Computed values

compound, case, theory, remark, result
interstitial H in amorphous In-Ga-O with an In/Ga atomic ratio of 2/1, "model 4 (180 atoms/cell), Fermi level at E_C, reservoir ½H2", DD-PBE0, a learned potential made the glass; not checked against measurements; includes a lasting rearrangement of the glass, "defect formation energy at the lowest-energy site (q = -1, OH beside two trapped electrons) -0.11 eV"
H at an interstitial site in amorphous InGaZnO4 formed by cooling at 3 K/ps, "model 1 (168 atoms/cell), Fermi level at E_C, reservoir ½H2", HISS, a learned potential made the glass; not checked against measurements, "site-minimum formation energy, charge +1 -0.74 eV; formation energy at the energetically preferred site for net charge -1, taking only the hydride form for the -1 state 0.62 eV"
interstitial H in amorphous In-Ga-O with an In/Ga atomic ratio of 1/2, "model 3 (180 atoms/cell), Fermi level at E_C, reservoir ½H2", HSE06 (relaxed in HSE06), a learned potential made the glass; not checked against measurements, "site-minimum formation energy, charge +1 -0.71 eV; formation energy at the energetically preferred site for net charge -1, taking only the hydride form for the -1 state 0.67 eV; defect formation energy at the lowest-energy site (q = -1, OH beside two trapped electrons) 0.37 eV"
an O vacancy in amorphous Ga-Zn oxide (Ga:Zn = 1:5), "150-atom sample no. 2, Fermi level at the conduction band minimum, against ½O2", HSE06 (relaxed in HSE06), a learned potential made the glass; not checked against measurements; corrected for the glass's own relaxation, "site-minimum formation energy, charge 0 2.44 eV"
interstitial H in amorphous In-Zn-O with an In/Zn atomic ratio of 5/1, "model 1 (174 atoms/cell), Fermi level at E_C, reservoir ½H2", HSE, a learned potential made the glass; not checked against measurements; includes a lasting rearrangement of the glass, "defect formation energy at the lowest-energy site (q = -1, OH beside two trapped electrons) 0.12 eV"
oxygen vacancy in amorphous In–Ga–Zn–O (In:Ga:Zn = 10:1:1), "model 1 (177 atoms/cell), Fermi level at E_C, reservoir ½O2", r²SCAN, a learned potential made the glass; not checked against measurements; the neutral vacancy may ionise in a larger cell, "site-minimum formation energy, charge 0 2.69 eV"
interstitial H in amorphous In-Ga-O with an In/Ga atomic ratio of 3/1, "model 3 (180 atoms/cell), Fermi level at E_C, reservoir ½H2", r²SCAN, a learned potential made the glass; not checked against measurements, "site-minimum formation energy, charge +1 -1.49 eV; formation energy at the energetically preferred site for net charge -1, taking only the hydride form for the -1 state 1.35 eV"
oxygen vacancy in amorphous In–Ga–Zn–O (In:Ga:Zn = 1:3:6), "model 6 (154 atoms/cell), Fermi level at E_C, reservoir ½O2", HISS, a learned potential made the glass; not checked against measurements, "site-minimum formation energy, charge +2 3.44 eV; site-minimum formation energy, charge 0 2.63 eV"
interstitial H in amorphous In-Ga-Zn oxide (In:Ga:Zn = 3:1:1), "mean over samples, Fermi level at the conduction band minimum, against ½H2", HSE06 (relaxed in HSE06), a learned potential made the glass; not checked against measurements, "site-minimum formation energy, charge +1 -1.30 eV; formation energy at the energetically preferred site for net charge -1, taking only the hydride form for the -1 state 0.93 eV"
oxygen vacancy in amorphous In–Ga–Zn–O (In:Ga:Zn = 1:4:1), "sample-averaged, Fermi level at the conduction band minimum (n-type limit), ½O2 reference", HSE, a learned potential made the glass; not checked against measurements, "site-minimum formation energy, charge +2 2.80 eV; site-minimum formation energy, charge 0 2.58 eV"
interstitial H in amorphous In-Sn-Zn oxide (In:Sn:Zn = 3:1:2), "145-atom sample no. 1, Fermi level at the conduction band minimum, against ½H2", HSE06 (relaxed in HSE06), a learned potential made the glass; not checked against measurements, "site-minimum formation energy, charge +1 -1.24 eV; formation energy at the energetically preferred site for net charge -1, taking only the hydride form for the -1 state 1.10 eV"
H_i in a-In-Ga-Zn-O (In:Ga:Zn = 2:1:2), "model 7 (161 atoms/cell), Fermi level at E_C, reservoir ½H2", HSE06 (relaxed in HSE06), a learned potential made the glass; not checked against measurements; includes a lasting rearrangement of the glass, "defect formation energy at the lowest-energy site (q = -1, OH beside two trapped electrons) -0.28 eV"